DFT results

r2SCAN+rVV10 with HSE06 band edges run on In2Se3TeZn (No. 1), magnesium-on-indium substitution, site 1a at 0.49 0.52 0.0, in the growth that favours it most (remark: further charges may be stable) finished: ΔH_f (E_F = E_VBM + E_g/2) = 0.65 eV